crystal	case	method	result
gaseous GeCl3(NHtBu)	name: (tert-butylamino)trichlorogermane	ωB97M-V//ωB97X-D3(BJ)	Cl 3p share of the extra electron's orbital in the relaxed anion 44 %; Ge 4s share of the extra electron's orbital in the relaxed anion 28 %; Ge 4p share of the extra electron's orbital in the relaxed anion 16 %; N 2p share of the extra electron's orbital in the relaxed anion 5 %; root-mean-square radius of the extra electron's orbital in the relaxed anion 2.2 Å
gaseous Si(iBu)Cl3	name: trichloro(isobutyl)silane	ωB97M-V//ωB97X-D3(BJ)	Cl 3p share of the extra electron's orbital in the relaxed anion 34 %; Si 3p share of the extra electron's orbital in the relaxed anion 31 %; Si 3s share of the extra electron's orbital in the relaxed anion 24 %; share of the extra electron's orbital in the relaxed anion that lies outside the free atoms' occupied shells 5 %; root-mean-square radius of the extra electron's orbital in the relaxed anion 2.1 Å
gaseous SnCl4(PH3)	name: tetrachloro(phosphine)tin	ωB97M-V//ωB97X-D3(BJ)	Cl 3p share of the extra electron's orbital in the relaxed anion 46 %; Sn 5s share of the extra electron's orbital in the relaxed anion 36 %; Sn 5p share of the extra electron's orbital in the relaxed anion 10 %; root-mean-square radius of the extra electron's orbital in the relaxed anion 2.4 Å
gaseous Si(nBu)Cl3	name: butyltrichlorosilane	ωB97M-V//ωB97X-D3(BJ)	Cl 3p share of the extra electron's orbital in the relaxed anion 35 %; Si 3p share of the extra electron's orbital in the relaxed anion 31 %; Si 3s share of the extra electron's orbital in the relaxed anion 25 %; share of the extra electron's orbital in the relaxed anion that lies outside the free atoms' occupied shells 5 %; root-mean-square radius of the extra electron's orbital in the relaxed anion 2.1 Å
gaseous SnCl3(acac)	name: (acetylacetonato)trichlorotin	ωB97M-V//ωB97X-D3(BJ)	Cl 3p share of the extra electron's orbital in the relaxed anion 41 %; Sn 5s share of the extra electron's orbital in the relaxed anion 33 %; Sn 5p share of the extra electron's orbital in the relaxed anion 16 %; root-mean-square radius of the extra electron's orbital in the relaxed anion 2.3 Å